Calculated properties

[PBEsol] aluminum nitride (AlN) in P6_3mc, ordered substitutional alloy with Mg occupying 1/8 of the Al sites, B4 parent lattice, cell formula Al7MgN8, cell symmetry P3m1, total charge 0: average lattice parameter a referred to the host unit cell = 3.144 angstrom, average lattice parameter c referred to the host unit cell = 5.037 angstrom
[PBEsol] gallium(III) nitride (GaN) in P6_3mc, ordered substitutional alloy with Al occupying 1/2 of the Ga sites, wurtzite phase, neutral GaAlN2 cell with P3m1 symmetry, Al ordered in complete (0001) layers: average lattice parameter a referred to the host unit cell = 3.148 angstrom, average lattice parameter c referred to the host unit cell = 5.100 angstrom